amorphous Ga-Zn-O with Ga:Zn = 5:1, O atom (bonded to 4 Ga; to 3 Ga without the defect; 3.44 Å from the defect) at an O vacancy (charge 0; the missing O was bonded to 3 Ga; nearest metals Ga at 1.5 Å, Ga at 1.6 Å, Ga at 2.2 Å, Ga at 3.4 Å and Ga at 3.7 Å) by r2SCAN (remark: such values missed their lab check; a learned potential made the glass) → ¹⁷O NMR quadrupolar coupling parameter C_Q 1.91 MHz, asymmetry η_Q of the quadrupole coupling tensor 0.60
amorphous In-Ga-Zn-O (In:Ga:Zn = 1:1:2), O atom (bonded to 2 In and 2 Zn; 3.45 Å from the defect) at an O vacancy holding two H (charge +2; as one H on metal and a hydroxyl; the missing O was bonded to 1 In, 1 Ga and 2 Zn; nearest metals In at 2.0 Å, Zn at 2.2 Å, Zn at 2.4 Å, Ga at 2.6 Å and Zn at 3.5 Å) by LAK on r2SCAN geometries (remark: such values missed their lab check; a learned potential made the glass; includes a lasting rearrangement of the glass) → ¹⁷O NMR quadrupolar coupling parameter C_Q 3.84 MHz
amorphous In-Zn-O with In:Zn = 1:2, O atom (bonded to 2 In and 2 Zn; 3.72 Å from the defect) at an O vacancy (charge +2; the missing O was bonded to 1 In and 3 Zn; nearest metals Zn at 2.0 Å, Zn at 2.2 Å, In at 2.4 Å, Zn at 2.7 Å and Zn at 3.3 Å) by HSE06 on r2SCAN geometries (remark: such values missed their lab check; a learned potential made the glass; includes a lasting rearrangement of the glass) → ¹⁷O NMR quadrupolar coupling parameter C_Q -1.62 MHz
amorphous InGaZnO4, O atom (bonded to 2 In and 2 Zn at 1.95 to 2.28 Å), defect-free, quenched sample 2 by r2SCAN with semicore states (remark: such values missed their lab check; a learned potential made the glass) → ¹⁷O NMR quadrupolar coupling parameter C_Q -2.76 MHz